With PBEsol, we obtain for GaAl2P2As (space group P3m1, No. 156) (pressure: 2 GPa) (remark: without LO-TO splitting) a top zone-centre optical mode of 444 cm⁻¹. Calculations on In2Al2N3Sb (space group Cm, No. 8) with HSE06 (remark: without LO-TO splitting) yield a top zone-centre optical mode of 703 cm⁻¹. With PBEsol, we obtain for Ir2RhAl3 (space group Cmmm, No. 65) (+1% isotropic strain within the (001) plane) (remark: without LO-TO splitting) a top zone-centre optical mode of 357 cm⁻¹. With PET-MAD-S 1.6 (machine-learned potential), we obtain for Zr2SnN (space group R-3m, No. 166) (remark: without LO-TO splitting) a top zone-centre optical mode of 456 cm⁻¹. Calculations on dinickel boride (Ni2B) (space group I4/mcm, No. 140) with LDA (remark: without LO-TO splitting) yield a top zone-centre optical mode of 509 cm⁻¹. Calculations on Rh2CdGa3 (space group Fmmm, No. 69) with PET-MAD-S 1.6 (machine-learned potential) (remark: without LO-TO splitting) yield a top zone-centre optical mode of 291 cm⁻¹. With r2SCAN, we obtain for Cr2InB2 (space group Cmmm, No. 65) (uniaxial [010] strain of +3%) (remark: without LO-TO splitting) a top zone-centre optical mode of 906 cm⁻¹. Calculations on TiCl4 (space group I-42m) with PET-OMAD-S+D3(BJ) (machine-learned potential) (remark: without LO-TO splitting) yield a top zone-centre optical mode of 481 cm⁻¹.